Computed values

Experiment gives TiTe2 (P-3m1) a formation enthalpy of -50.9 kcal/mol. TiTe₂ [#194] was studied in LDA, where its formation energy equals -0.60 eV/atom. Ta3Mo5 [Imm2] was studied in PBEsol, where its formation energy equals -0.15 eV/atom. Cs₃TaSe₄ [#121] was studied in LDA, where its formation energy equals -1.10 eV/atom. Within r2SCAN, Hf₂TaVSi₄ [#25] is found to have a formation energy of -0.30 eV/atom. Within HSE06, Cd₂Zn₃S₂Se₃ [#44] is found to have a formation energy of -0.84 eV/atom. Zn₃In₂Se₆ [#146] was studied in MS2 (remark: doubtful: it includes the strain energy of another functional's geometry), where its formation energy equals -0.60 eV/atom. Cu4Lu4Se7S [Imm2] was studied in WC (remark: doubtful: it includes the strain energy of another functional's geometry), where its formation energy equals -0.96 eV/atom. Within r2SCAN, CaAg₂Se₄ [#88] is found to have a formation energy of -0.60 eV/atom. PbCd₃S₃Te [#160] was studied in HSE06 (remark: doubtful: it includes the strain energy of another functional's geometry), where its formation energy equals -0.57 eV/atom. Within PBEsol, Ca3Nb2O8 [R-3m] is found to have a formation energy of -2.96 eV/atom. Within SevenNet-0+D3(BJ) (machine-learned potential), GaSeF [C2/m] is found to have a formation energy of -1.40 eV/atom. Within RPA@r2SCAN, Ag₂CeN₂ [#164] is found to have a formation energy of -0.24 eV/atom.